Computed values

perovskite BaZrO3 with 1 Ca for Ba in 8 formula units, stress-free, space group Pm by r²SCAN+rVV10 (remark: not checked against measurements) -> largest deviation of O from its ideal lattice site 0.35 Å
loss of one H atom from adsorbed CH3CH2CH to the surface, forming CH3CH2C* and H*, on Si-terminated NiSi2(111) by r²SCAN+rVV10//rev-vdW-DF2 (remark: the same calculation in rev-vdW-DF2 missed its lab check) -> activation energy (Ea) relative to the adsorbed reactant state 1.64 eV
monoclinic HfO2(010) between TiN(001) electrodes, Ti atom (bonded to 5 N at 1.97 to 2.15 Å; in the electrode's outer plane) in a stack by r²SCAN (remark: one small model of the interface; the stack has a lower, rebuilt form) -> Bader atomic charge QB(Ti) in the electronic ground state 1.81 e
wurtzite aluminum nitride (P6_3mc), nitrogen antisite on the aluminum site (N_Al), μ_tot(q = 0) = 0 μB, μ_tot(q = -1) = 1 μB, q = 0 in a metastable atomic configuration by HSE (remark: a lower electronic state was found; such values missed their lab check) -> emission linewidth at 0 K for electron capture by the 0 charge state 0.56 eV, spectral width of the emission at T = 0 K (h⁺ capture, initial q = -1) 0.55 eV
parallel SnSe2 (top)/GaSe (bottom) heterobilayer switched from AbbA BcA to AbbA CaB stacking by interlayer sliding, stacking listed bottom to top, anions in uppercase, layers strained to a common in-plane lattice constant by r²SCAN+rVV10 (remark: not checked against measurements) -> sliding barrier (out of AbbA BcA stacking) 16.92 meV per unit cell, sliding barrier per area (out of AbbA BcA stacking) 1.367 meV/Å², sliding barrier (out of AbbA CaB stacking) 11.58 meV per unit cell
Au (single atom) / free-standing 1L h-BN with tetravacancy (1 N + 3 adjacent atoms missing), relaxed adsorption geometry by r²SCAN+rVV10 (remark: this method missed its lab check) -> d⊥ from the sheet mid-plane 0.05 Å
TaSi2(10-12) slab with one S atom substituted at the Ta site 4.2 Å below its Si-terminated surface, S displaced from the lattice site after relaxation by rev-vdW-DF2 (remark: this method missed its lab check on pure metals) -> S_Ta defect formation energy with chemical potentials from gas-phase H2S minus H2 for S and the elemental solid for Ta 3.77 eV
Ni2Si (dinickel silicide) (Pnma), silicon self-interstitial (Si_i) by RPBE + dilute-defect thermodynamics (remark: not checked against measurements; a host atom left its site as it relaxed; may depend on the cell's size) -> effective defect formation energy in the stoichiometric compound at low temperature 3.94 eV
SiHCl on Ru(0001) by optB88-vdW//rev-vdW-DF2 (remark: the same calculation in rev-vdW-DF2 missed its lab check; some starts fell apart, so it may be short-lived) -> formation energy E_f with respect to gaseous SiH4, HCl and H2 -2.78 eV
the gas-phase dissociation MoSF4 → MoF4 + S by ωB97M-V//ωB97X-D3(BJ) (remark: not checked against measurements; unsure, as CCSD(T) disagrees) -> 0 K bond dissociation energy 3.43 eV
amorphous In-Zn oxide (In:Zn = 5:1), O atom (neighbours In at 2.15 Å (which has 6 O), In at 2.18 Å (5 O), In at 2.20 Å (4 O), In at 2.56 Å (6 O); 3.33 Å from the defect) at an O vacancy (charge +1; the missing O was bonded to 3 In; nearest metals In at 2.1 Å, In at 2.5 Å, In at 2.6 Å, In at 3.1 Å and In at 3.3 Å) by r²SCAN (remark: not checked against measurements; a learned potential made the glass; it may ionize in a larger cell; this form is never the stable one in HSE06) -> ¹⁷O isotropic hfcc -74.0 MHz, smallest-magnitude ¹⁷O A-tensor principal component -64.0 MHz, ¹⁷O hyperfine coupling Ayy (intermediate-magnitude principal value) -65.0 MHz, principal value of A(¹⁷O) with the largest magnitude -93.0 MHz
amorphous HfO2 with 6.7 OH per nm², reaction O-H* + HfCp2Cl2 → O-Hf(C5H5)Cl2* + CpH (HfCp2Cl2 = dichlorobis(cyclopentadienyl)hafnium) at a full inhibitor layer of (dimethylamino)trimethylsilane (bound by SiMe3(NMe2) + H* → SiC3H9* + C2H7N; 2.5 per nm²), less one molecule per cell,, 1.19 nm² cell by optB88-vdW//r²SCAN+rVV10 (remark: not checked against measurements; from a constrained structure, not a true saddle; one patch of a glass that a learned potential made) -> ETS relative to the separated reactants 1.13 eV, ΔE‡ (from the adsorbed state) 2.44 eV, ETS(inhibited) − ETS(uninhibited), each at its best site 1.86 eV
aqueous conversion of [Cu(P2O7)(H2O)4]²⁻ (octahedral, doublet, ligand bound by 2 phosphoryl O) to [Cu(HP2O7)(OH)(H2O)2]²⁻ (square pyramidal, doublet, ligand bound by 2 phosphoryl O, protonated at phosphoryl O), balanced by liquid water; ligand, in any protonation state: pyrophosphate by LC-ωPBE-D3(BJ)/SMD//B3LYP-D4 with no outer waters (remark: not checked against measurements) -> ΔG⦵ at 25 °C 6.2 kJ mol⁻¹
fluorite calcium fluoride, pair made of oxygen replacing fluorine and hydrogen at an interstitial site (O_F–H_i), defect charge 0, point group C3v by HSE06 at r²SCAN's lattice -> H–O bond length at the defect 0.958 Å, H···F distance from the defect H atom to the nearest acceptor it points toward 2.308 Å
monoclinic zirconia (P2_1/c), silicon replacing zirconium (Si_Zr), μ_tot(q = 0) = 0 μB, μ_tot(q = -1) = 1 μB, q = 0 in a metastable atomic configuration by r²SCAN (remark: from an extrapolated curve; such values missed their lab check) -> structural relaxation energy of the q = -1 state from the atomic positions of the q = 0 state 1.37 eV, Huang–Rhys factor in charge state -1, starting from the geometry of charge state 0 48
formation of adsorbed molybdenum and hydrogen atoms from adsorbed MoH on silicon-terminated hexagonal MoSi2(10-11) by harmonic transition-state theory on r²SCAN+rVV10//rev-vdW-DF2 (remark: the same calculation in rev-vdW-DF2 missed its lab check on barriers; the barrier may be too low, as DFT didn't follow the whole path) -> log10(kf/s⁻¹) at 200 °C 9.0, log10(kf/s⁻¹) at 300 °C 9.7, log10(kf/s⁻¹) at 400 °C 10.2, lg(k_rev/s⁻¹) at 300 °C, site-normalised, unit coverages 9.1